DFT results

When LaLu$_2$O$_4$ (#63) is calculated with vdW-DF-cx, the theoretical VBM–CBM gap is 0.00 eV.
When MnSnS$_3$ (#11) (spins alternating (010) planes) is calculated with HSEsol, the magnetization M is 0.00 μB per atom.
When Ge$_2$TeS$_3$ (#5) (+0.5% uniaxial strain along [010]) is calculated with HSE06, the mean atomic volume is 27.8 Å³/atom.
When Ag12In3Sn (P4/mmm) is calculated with PBEsol, the lowest q = 0 optical phonon frequency ν$_{opt}$ (minus sign if imaginary) is 37.38 1/cm.
We ran PBEsol on CaSn$_2$Te$_3$ (#71) and found that its electron band mass is 0.12 m₀.
We ran r2SCAN on Pt3NiGe4 (Pm) and found that its ΔE$_f$ is -0.42 eV per atom.
We ran PET-OMat-S (machine-learned potential) on cobalt sulfarsenide (#31) (started as P21) and found that its ΔE relative to Pca21 is 9.70 meV per atom.
We ran MS-B86bl on Ni$_5$Al (#123) and found that its mean atomic volume is 11.0 Å³/atom.
We ran OFR2 on Li$_2$AlBSe$_4$ (#82) and found that its harmonic average of the effective mass of holes over crystal directions is 0.480 m₀.
We ran GAM on In4Al2PAs5 (P3m1) and found that its bulk modulus B$_0$ is 48 GPa.
We ran SG4 on TaNbI$_6$Br$_2$ (#5) (remark: doubtful: the gap is so narrow that the bands may be inverted) and found that its electron band mass is 1.51 m₀.
When chalcopyrite AgAlS2 (I-42d) is calculated with PBEsol, the bulk modulus B$_0$ is 75 GPa.
We ran PBEsol on Ni$_3$Bi$_2$Te$_2$ (#12) (remark: doubtful: the average over energy may be far from the value at the Fermi level itself, and can even change the other way) and found that its DOS within ~0.2 eV of E$_F$ is 0.580 states/eV per atom.
When ScB$_4$N$_5$ (#82) is calculated with r2SCAN, the elastic constant C$_{13}$ is 207.5 GPa, the elastic constant C$_{33}$ is 528.6 GPa, the elastic constant C$_{44}$ is 170.4 GPa, the VRH Poisson's ratio is 0.285, the longitudinal wave speed c$_L$ in a polycrystal is 11.72 km/s and the transverse elastic wave velocity in the polycrystal is 6.422 km/s.
When Na$_2$HI (#123) is calculated with PBEsol+D3, the elastic constant C$_{13}$ is 6.82 GPa, the elastic constant C$_{33}$ is 46.16 GPa, the elastic constant C$_{44}$ is 7.80 GPa, the median photon energy hν for optical transitions is 6.244 eV, the VRH Poisson's ratio is 0.254 and the longitudinal wave speed c$_L$ in a polycrystal is 3.635 km/s.
We ran r2SCAN on ZrTa3C4 (Pm-3m) (on the lattice of Ta3MoC4) and found that its average nearest-neighbor distance is 2.222 Å and its average nearest-neighbor distance at the 6-coordinate Zr site is 2.222 Å.
When AgCuZnSnSe$_4$ (#5) (C2 order) is calculated with PET-OMat-S (machine-learned potential), the ΔE$_f$ is -0.38 eV per atom.
We ran r2SCAN on MnRhCoSi (#216) (-1% biaxial strain in the (001) plane) and found that its average of the two in-plane principal stresses (tension taken as positive) is -2.924 GPa.
We ran PET-OMat-S (machine-learned potential) on Hg$_2$Mn$_2$SeTe$_3$ (#156) and found that its elastic constant C$_{44}$ is 10.78 GPa, its VRH Poisson's ratio is 0.352, its longitudinal wave speed c$_L$ in a polycrystal is 2.890 km/s, its transverse elastic wave velocity in the polycrystal is 1.380 km/s and its θ$_D$ from the mean sound velocity is 144.2 K.
When LiNbTe2 (P63/mmc) is calculated with WC (remark: without LO-TO splitting), the highest optical phonon frequency at Γ is 355 1/cm.
When Ag$_2$HfS$_2$Se (#12) is calculated with HSE06, the lattice constant a is 19.59 Å, the length of lattice vector b is 3.848 Å, the unit cell dimension c is 7.373 Å, the ρ is 6.422 g/cm³, the average nearest-neighbor distance is 2.474 Å and the angle between the a and c axes of the conventional cell is 90.82 °.
We ran PET-OMat-S (machine-learned potential) on YZn4Ga2 (Cmmm) (at 5 GPa) and found that its arithmetic mean of the Voigt and Reuss shear moduli is 45.03 GPa, its Young's modulus (Voigt–Reuss–Hill average) is 117.2 GPa, its VRH Poisson's ratio is 0.301, its longitudinal wave speed c$_L$ in a polycrystal is 4.735 km/s, its transverse elastic wave velocity in the polycrystal is 2.527 km/s and its θ$_D$ from the mean sound velocity is 330.3 K.
We ran G0W0+BSE on β-acetonitrile (C$_2$H$_3$N) (at 6 GPa) and found that its ground-state direct-exciton binding energy is 2.419 eV, its energy of the first bright exciton is 7.676 eV and its 589 nm refractive index with excitonic contributions included is 1.681.
When Na2Se (Pn-3m) (on the lattice of Ag2Se) is calculated with M11, the theoretical minimum direct energy gap is 6.860 eV.